First-principles data

Calculations on defect complex of Al_In and H near the interface of amorphous HfO2 on amorphous In3GaZn2O8 (depth in a-In3GaZn2O8 = 3.3 Å, relative to interface 1) with HISS (remark: one site in one model; includes a wider rearrangement of the stack; its depth differs with its charge; the same calculation in HSE06 missed its lab check) yield a Fermi level above the amorphous In3GaZn2O8 VBM at which charge states +3 and +1 have equal formation energy of 1.03 eV.